HISS gives GeSi7 (Amm2) a calculated E_gap of 1.3 eV.
MACE-MPA-0 (machine-learned potential) gives Ti3TaC2 (P-3m1) a formation energy of -0.7 eV/atom.